At the SCAN level, the (001) surface of WMo2Si6 [C222, orthorhombic] (film thickness 6.6 Å) (remark: doubtful: it includes the strain energy of another functional's geometry) shows a γ_surf of 2.22 J/m2. According to PBE0@PBE, a two-dimensional (2D) nanosheet of ordered Mo0.25W0.75S2 [R3m, rhombohedral] (2L) has an electron affinity (EA) of 3.35 eV. According to MACE-MPA-0 (machine-learned potential), Sn2Pb2SiGe5 [C2, monoclinic] has a bulk modulus B0 of 40 GPa. At the PBE+D3(BJ) level, Mg3ZnSe4 [R-3m] (remark: doubtful: it includes the strain energy of another functional's geometry) shows a formation enthalpy of -1.11 eV per atom. According to DFT (LDA), the point defect V(Si)^{0} (site 1 of 2) in palladium silicide [P31m, trigonal] (Pd-rich case, periodic cell with 27 atoms) (remark: doubtful: it includes the strain energy of another functional's geometry) has an E_f of 1.10 eV. At the DFT-r2SCAN level, the (100) surface of Al3Sn [I4/mmm, tetragonal] (film thickness 8.5 Å) (remark: doubtful: it includes the strain energy of another functional's geometry) shows a γ_surf of 0.61 J/m2. According to DFT-r2SCAN, the point defect V(P)^{0} (site 1 of 3) in In6P5As [C222, orthorhombic] (periodic cell with 24 atoms) has a mean radial shift ⟨Δr⟩ of the defect's first neighbours (negative if inward) of -0.151 angstrom and a largest displacement of a host atom of 0.650 angstrom. At the MACE-MPA-0 (machine-learned potential) level, the (100) surface of Mg5CdO6 [C2/m, monoclinic] (film thickness 9.2 Å) shows a γ_surf of 2.06 J/m2. At the WC level, the (11-20) surface of ordered In0.8Ga0.2As [R3m, rhombohedral] (film thickness 4.2 Å) shows an ionization energy of 5.14 eV. According to DFT (LDA), a neutral C interstitial in Ta3B2 [P4/mbm] (30-atom cell, B-rich) (remark: doubtful: it includes the strain energy of another functional's geometry) has an E_f of 1.41 eV. According to DFT-PBE, BaCdSbF [P4/nmm, tetragonal] has a formation enthalpy of -1.80 eV per atom. According to DFT-PBEsol, Y2ScInN4 [R3m, rhombohedral] has a formation enthalpy of -1.40 eV per atom. At the DFT-PBE level, the point defect C(Si) (next to 1 Co, 6 Ni and 6 Si) in CoNi3Si4 [R3, rhombohedral] (site fraction 1/16) shows an energy of substitution of 3.76 eV. According to DFT-PBEsol, TaNb2AsP2 [Cm] has a formation enthalpy of -0.95 eV per atom. At the DFT-PBEsol level, the point defect V(C)^{0} in Zr2CN [R-3m, rhombohedral] (periodic cell with 28 atoms) shows a density of states N(E) averaged over approximately EF ± 0.4 eV of 0.271 states/eV per atom. At the PBE+D3(BJ) level, the (110) surface of B1 lithium chloride (film thickness 10.7 Å) shows a calculated lowest direct bandgap of 5.149 eV. Experimentally, bulk LiCl (NaCl structure, Fm-3m) has a band gap of 9.4 eV.